DFT results

Calculations on a two-dimensional structure of Nb2S3Se with rSCAN yield a density of states within about 0.2 eV of the Fermi level of 0.782 states/eV per atom.